Computed values

compound; symmetry; case; functional; remark; result
InGa4AlSb6; Cm; (010) surface, 6.5 Å film; GGA-PBEsol; -; electron affinity (EA) 4.45 eV
TaMoRuCoRh4; Amm2; -; HSE; -; ΔH_f -0.32 eV atom⁻¹
PbCdSnTe3; Imm2; -; r²SCAN; -; ΔH_f -0.38 eV atom⁻¹
SrFeO6I; P312; neutral O vacancy, 27-atom cell; revTPSS; not the ground state; "total spin magnetic moment of the cell 3 μ_B; maximum local spin moment 1.006 μ_B"